{"formula": "H transfer from adsorbed CHCHCHCHCCHCH to the Ni/Si-terminated NiSi(010) surface (unit cell with b < a < c) to give CHCHCCHCHCHC* and H*", "xc": "rev-vdW-DF2", "C-H bond length in the transition state (breaking bond) [Å]": 1.56, "magnitude of the imaginary frequency at the transition state in the rigid-slab approximation [cm-1]": 1011, "net Bader charge on the adsorbate in the activated complex [e]": -2.88, "ΔZPE‡ (forward) [eV]": -0.14}
{"formula": "hydroxyl-covered (0001) face of alpha-Al2O3 with 15.3 bridged OH groups/nm²", "case": "band of the Al-O stretch of OH bonded to two Al (one mode per cell) at the reacting site after the step O-H* + O-SiMe2(NMe2)* → (O)2SiMe2* + HNMe2 (earlier: SiMe2(NMe2)2 binds at O-H and loses NMe2 as HNMe2), supercell cross-section 1.4 nm²", "xc": "DFT (PBEsol)", "remark": "not checked against measurements; the product may have lower forms; less sure, as it couples to atoms that were held; rough, from few k-points", "total in-plane IR intensity per cell (both components added) [km/mol]": 96}
{"formula": "InAl3P4", "sg": "P-43m", "case": "substitutional B impurity at the Al site (B_Al), chemically ordered alloy", "xc": "HSE06 hybrid DFT", "shortest B–P bond length, q = 0 [Å]": 2.08, "off-center displacement of B (charge state 0) [Å]": 0.01}
{"formula": "4H-SiC", "case": "substitutional S impurity at the C site complexed with a native C interstitial (S_C–C_i), C(h) site, total magnetization 1 μ_B (q = +1) and 0 μ_B (q = 0), metastable structure at q = 0", "xc": "HSE06 hybrid DFT", "remark": "such values missed their lab check", "PL band width W(0 K) for electron capture by the +1 state [eV]": 0.31, "photoluminescence linewidth at 0 K for recombination of a valence-band hole with the defect in charge state 0 [eV]": 0.38}